compound & system & theory & remark & result \\
\hline
GaP & Zn at an interstitial site, q = +2, without phonon-carrier scattering & HSE06 (partly with r2SCAN force constants) + T-matrix and Boltzmann transport & the same calculation in r2SCAN missed its lab check on dopants that give free carriers; the defect's scattering is probably a little low & defect concentration giving Δκ$_L$/κ$_L$,0 = −10% at room temperature 2.3e+18 cm^-3; defect concentration giving Δκ$_L$/κ$_L$,0 = −50% at room temperature 4e+19 cm^-3 \\
c-In$_2$O$_3$ & Hf incorporated on the In sublattice, In site with C2 symmetry, charge state +1, free-carrier scattering neglected, defect concentration 1 × 10²⁰ cm⁻³ & r2SCAN + T-matrix and Boltzmann transport & this method missed its lab check on dopants that give free carriers & lattice thermal conductivity at room temperature with defect scattering from the mass difference only 12.9 W m-1 K-1 \\